Computed values

According to r²SCAN, Ca2Ga9Ru5 (I4/mmm) has a resistivity times mean free path along worst axis of 43.7 ×10⁻¹⁶ Ω m². According to r²SCAN, MnRu3Ga2 (Cmmm) has a resistivity times mean free path along worst axis of 25.3 ×10⁻¹⁶ Ω m² and a spin polarisation of current of -24 %. According to r²SCAN, Fe2IrZn (P4/mmm) has a resistivity times mean free path along worst axis of 14.0 ×10⁻¹⁶ Ω m² and a spin polarisation of current of 37 %. At the r²SCAN level, GaN2PV4 (P-6m2) shows a resistivity times mean free path along worst axis of 47.9 ×10⁻¹⁶ Ω m². At the r²SCAN level, Ga2GeTi5 (I4/mcm) shows a resistivity times mean free path along worst axis of 27.6 ×10⁻¹⁶ Ω m² and a spin polarisation of current of 33 %. According to r²SCAN, Ni2SnY (P63/mmc) has a resistivity times mean free path along worst axis of 22.0 ×10⁻¹⁶ Ω m². According to r²SCAN, AgCuMg2 (P4/mmm) has a resistivity times mean free path along worst axis of 9.57 ×10⁻¹⁶ Ω m². At the r²SCAN level, Ti6AlGe3 (Cmcm) shows a resistivity times mean free path along worst axis of 25.0 ×10⁻¹⁶ Ω m².